(22-47) TB in WC-type TaN
functional: DFT-PBEsol
remark: not checked against measurements; a lower structure may exist
GB energy: 3.190 J/m²

bare Mo(110), C atom (in CH3; bonded to 3 H, and to 3 Mo of the surface; one of 3 alike) of the adsorbed product of the step AlMe* → Al* + Me* (earlier: AlMe3 monomer dissociates at its bond to Me, then the fragment gives Me to the face), coverage 0.89 per nm²
functional: r²SCAN on r²SCAN+rVV10 geometries
remark: the product may have lower forms
ground-state q_Bader(C): -0.58 e
C Bader charge (core-hole state, incl. hole charge): -1.29 e
Bader electrons gained by the adsorbate upon core-hole creation (overestimates the charge transfer): 0.63
max–min spread in initial-state C 1s chemical shifts among like atoms: 0.08 eV